DFT results

* TiTaC2 in #10, substitutional W impurity at the Ti site (site 2 of 2), substitution level 1/6: PBEsol substitution energy E_sub 2.02 eV
* SrMgAl4 in #164, substitutional Cd impurity at the Mg site, substitution level 1/9: PET-OMat-S (machine-learned potential) substitution energy E_sub 0.43 eV
* Mg2Y in #141, substitutional Ta impurity at the Y site, substitution level 1/8: vdW-DF2 (remark: doubtful: it includes the strain energy of another functional's geometry) substitution energy E_sub 1.40 eV
* Ba2LaTaO6 in #148, substitutional Lu impurity at the Ta site, substitution level 1/4: PET-OMat-S (machine-learned potential) substitution energy E_sub 3.52 eV
* Sr2IrNi3Sn4 in #115, substitutional Pd impurity at the Ni site (4-fold site), substitution level 1/12: r2SCAN substitution energy E_sub -1.01 eV
* L12 NbRu3, substitutional Ir impurity at the Ru site, substitution level 1/24: PET-OMat-S (machine-learned potential) substitution energy E_sub -0.79 eV
* HfTaSe2Te2 in P2/m, Bi substituting for Hf, 1 in 4: rVV10 substitution energy E_sub 2.90 eV
* BeHg3Zn2Te6 in Cm, Cl substituting for Te (next to 1 Hg and 3 Zn), 1 in 18: r2SCAN (remark: doubtful) substitution energy E_sub 0.12 eV
* Bi4Si3O12 in #220, substitutional Cd impurity at the Si site, substitution level 1/6: PBEsol (remark: doubtful) substitution energy E_sub 9.39 eV
* MgC2 in P42/mnm, Ba substituting for Mg, 1 in 8: r2SCAN substitution energy E_sub 1.01 eV
* CrPt5P in #123, substitutional Sb impurity at the Cr site, substitution level 1/4: PBEsol substitution energy E_sub 0.33 eV
* NiAg11Sn4 in #25, substitutional Bi impurity at the Sn site (site 1 of 4), substitution level 1/8: PBEsol substitution energy E_sub 0.44 eV
* rhombohedral Bi, Sb on a lattice site, substitution level 1/32: AM05 (remark: doubtful: it includes the strain energy of another functional's geometry) substitution energy E_sub 0.04 eV
* ScZrPd4Ga2 in P-6m2, Pt substituting for Pd (next to 3 Ga, 4 Pd, 3 Sc and 1 Zr), 1 in 16: mBEEF (remark: doubtful: it includes the strain energy of another functional's geometry) substitution energy E_sub -0.47 eV
* Zr2TiGeO8 in Cmmm, P substituting for O (next to 1 Ge and 2 Zr), 1 in 32: PBEsol substitution energy E_sub 6.99 eV
* Y3Pd2 in #148, substitutional Zr impurity at the Y site (10-fold site), substitution level 1/18: r2SCAN+SOC (remark: doubtful: it includes the strain energy of another functional's geometry) substitution energy E_sub 0.66 eV